At the r2SCAN ΔSCF on r2SCAN+rVV10 geometries level, a C atom (in C6H17HfN2O; bonded to 3 H and N; C-N 1.47 Å) of the adsorbed product of the step O-Hf(NEtMe)3* + H2O → O-Hf(NEtMe)2(OH)* + HNEtMe (earlier: Hf(NEtMe)4 binds at O-H and loses NEtMe as HNEtMe) on am-InGaZnO4 with a surface OH concentration of 6.9 per nm² (0.86 nm⁻² coverage) (remark: not checked against measurements; one small patch, and a learned potential made the glass; the surface is metastable, as it has a lower form; the product may have lower forms) shows a core-level C 1s binding-energy shift relative to C bonded to 3 H and N in gaseous Hf(NEtMe)4, a mean over 4 such atoms of -0.79 eV, an initial-state part of the C 1s shift relative to C bonded to 3 H and N in gaseous Hf(NEtMe)4, a mean over 4 such atoms of 0.06 eV and a final-state effect on the carbon 1s binding-energy shift relative to carbon bonded to 3 H and N in gas-phase Hf(NEtMe)4, averaged over 4 such sites of -0.85 eV. According to PBEsol ΔSCF on r2SCAN+rVV10 geometries, a C atom (in CH3O3S; bonded to 3 H and S) of reacted MeSO3H (split into CH3O3S (on Ti) and H (on O)) on anatase TiO2(001) hydroxylated to 4.7 terminal OH groups/nm² (0.78 nm⁻² coverage) (remark: not checked against measurements; the real surface's full reconstruction is left out; other products may be lower) has a C 1s core-level shift relative to C bonded to 3 H and S in gas-phase MeSO3H of -0.58 eV. According to HSE06 ΔSCF on r2SCAN+rVV10 geometries, a C atom (in C5H7O2; bonded to 3 H and C; one of 2 alike) of reacted acetylacetone (enol) (split into C5H7O2 (on Hf) and H (on O)) on bare amorphous HfO2 (coverage 0.84 per nm²) (remark: not checked against measurements; one small patch, and a learned potential made the glass; other products may be lower) has a C 1s chemical shift relative to C bonded to 3 H and C in gas-phase Hacac, mean of 2 such atoms of -0.01 eV. At the HSE06 ΔSCF on r2SCAN+rVV10 geometries level, a C atom (in C2H7Cl2HfN2; bonded to 3 H and N; one of 2 alike) of the adsorbed product of the step O-HfCl3* + Me2NNH2 → O-HfCl2(NHNMe2)* + HCl (earlier: HfCl4 binds at O-H and loses Cl as HCl) on (101)-oriented α-cristobalite SiO2 with a single-silanol surface concentration of 4.9 × 10¹⁴ cm⁻² (0.61 nm⁻² coverage) (remark: not checked against measurements; the product may have lower forms) shows a core-level C 1s binding-energy shift (relative to C bonded to 3 H and N in gaseous Me2NNH2, a mean over 2 such atoms) of -0.45 eV.